Calculated properties

Calculations on a Si dangling bond (backed by three Si, a centre of the Pb family) near the interface of SiO<sub>2</sub> on (111) silicon (1.1 Å from interface 1 on the Si side) with TASK (remark: one site in one model; one charge is only metastable; the same calculation in HSE06 failed its lab check) yield a defect level (+1/0) above E<sub>V</sub> of silicon of -0.14 eV.
Calculations on CCHCH2CCCH2CHC adsorbed on Rh(211) with optB88-vdW//rev-vdW-DF2 (remark: the same calculation in rev-vdW-DF2 missed its lab check) yield a reaction energy of formation from gaseous CH<sub>4</sub> and gaseous H<sub>2</sub> of 7.48 eV.
With HSE06, we obtain for self-trapped holes (a peroxide at charge +2) in amorphous Ga2O3 (on atoms within a few Å of an O site at the top of the valence band, originally bonded to Ga at 1.80 Å, Ga at 1.87 Å, Ga at 2.13 Å, Fermi level at the conduction band minimum, against the perfect film) (remark: a learned potential made the glass; not checked against measurements, and a related check on crystals missed; one site in one model) a defect formation energy, q = +2 of 5.34 eV.
With r2SCAN, we obtain for orthorhombic antipolar ZrO<sub>2</sub> (space group No. 61, Pbca) containing titanium on 37.5% of its cation sites (fully relaxed, single Zr<sub>20</sub>Ti<sub>12</sub>O<sub>64</sub> SQS) (remark: not checked against measurements) a shortest cell edge in the pseudocubic setting of 4.913 Å, an intermediate pseudocubic lattice parameter of 4.996 Å and a longest cell edge in the pseudocubic setting of 5.161 Å.
Calculations on the N<sub>O</sub>–N<sub>O</sub> pair in InGaZnO<sub>4</sub> in P2/m, no. 10 (Ga and Zn ordered in rows, charge +3, spin 1/2, on the O site with 2 Ga and 2 Zn at a mean 1.99 Å and the O site with 1 Ga and 3 In at a mean 2.15 Å, about Cs symmetry, nucleus: In with 6 O at 2.10 to 2.40 Å and 1 N at 2.35 Å, 2.35 Å from the atom with the most spin) with PBEsol on HSE06 geometries yield a ¹¹⁵In nuclear quadrupole coupling constant of 146 MHz and a Voronoi spin population of the atom of 0.026 electrons.
Calculations on FeCl<sub>2</sub>⁻ formation by gas-phase elimination of atomic O from FeOCl<sub>2</sub>⁻ with ωB97M-V//ωB97X-D3(BJ) (remark: not checked against measurements; unsure, as CCSD(T) disagrees) yield a dissociation energy (T = 0 K) of 3.95 eV.
Calculations on an O atom (neighbours Ga at 1.82 Å (which has 4 O), Zn at 1.85 Å (4 O), In at 2.22 Å (4 O); 3.37 Å from the defect) at an O vacancy (charge 0; the missing O was bonded to 3 In and 1 Ga; nearest metals Ga at 1.5 Å, In at 1.8 Å, In at 2.3 Å, In at 2.8 Å and In at 3.8 Å) in a-InGaZnO (In:Ga:Zn = 4:1:1) (broadened by 1 eV, energy scale aligned to the experimental peak of ZnO) with LAK with a full core hole on r2SCAN geometries (remark: not checked against measurements; a learned potential made the glass) yield an O K-edge XAS peak cross-section (1st of 5 peaks) of 0.81 Mb, an O K-edge XAS peak cross-section (peak 2 of 5) of 0.84 Mb, an O K-edge absorption cross section at the 3rd of 5 peaks of 0.74 Mb, a σ<sub>peak</sub> (O K-edge, peak 4 of 5) of 0.59 Mb and a σ<sub>peak</sub> (O K-edge, peak 5 of 5) of 0.48 Mb.
Calculations on Y-substituted Al<sub>0.83</sub>Sc<sub>0.17</sub>N in the rocksalt structure (Y cation-site fraction 4.17%) (fully relaxed, single Al<sub>38</sub>Sc<sub>8</sub>Y<sub>2</sub>N<sub>48</sub> SQS) with r2SCAN (remark: not checked against measurements) yield an a-axis lattice parameter of 4.180 Å.